At the r2SCAN+rVV10 on rescaled r2SCAN geometries level, Cl trapped at a vacancy of C in WC [P-6m2] (Cl next to 6 W and 8 C, including the vacancy's formation, Cl taken from Cl2 gas, removed C referred to the pure element) (remark: not checked against measurements) shows a solution energy (without zero-point energy) of 3.07 eV and a solution energy (with zero-point energy from r2SCAN) of 3.13 eV.

According to r²SCAN, an O atom (bonded to 1 In and 2 Ga; 2.92 Å from the defect) at an O vacancy holding two H (charge +2; as one H on metal and a hydroxyl; the missing O was bonded to 1 In and 2 Ga; nearest metals Ga at 1.8 Å, In at 2.2 Å, Ga at 2.5 Å, Ga at 3.4 Å and Ga at 3.8 Å) in a-InGaZnO (In:Ga:Zn = 2:3:1) (remark: not checked against measurements; a learned potential made the glass; without the cell's charged background, about 0.2 eV higher per unit of positive charge; with the core hole its sign may differ) has an initial-state O 1s binding-energy shift (relative to its element's mean in the defect-free film) of 0.24 eV and an initial-state O 1s binding-energy shift (relative to the same atom without the defect) of -0.01 eV.